{"compound": "Rb2GeBr3Cl2I", "space_group": "No. 8", "system": "Cm-ordered, unlike-pair fraction 50%", "method": "HSE06", "remark": "doubtful: it includes the strain energy of another functional's geometry", "energy per atom referenced to the Cm-ordered phase with 60% unlike pairs [meV per atom]": 1.550}